{"compound": "InSc2Y3N6", "space_group": "C2/m", "method": "r2SCAN meta-GGA", "shortest interatomic distance d_min [Å]": 2.234}
{"compound": "MoTa2HfC4", "space_group": "C2/m", "method": "r2SCAN meta-GGA", "shortest interatomic distance d_min [Å]": 2.185}